[r2SCAN ΔSCF on r2SCAN+rVV10 geometries] amorphous SiO2 after drying, with 1.4 free OH/nm² and exposed, strained Si centers, O atom (bonded to C, and to Si of the surface) of intact adsorbed tBuCOOH, at a coverage of 0.69/nm² (remark: its lab check passed, but had no case like this; one small patch, and a learned potential made the glass; the surface is metastable, as it has a lower form; at best metastable, as a reacted form is lower): EB(O 1s) (adsorbate-free surface E_vac = 0, calibrated to one experimental line) = 539.74 eV, XPS chemical shift of O 1s from the substrate component = 1.57 eV, initial-state contribution to the O 1s core-level shift relative to the substrate peak = 1.74 eV, final-state (screening) contribution to the O 1s binding energy shift from the substrate line = -0.17 eV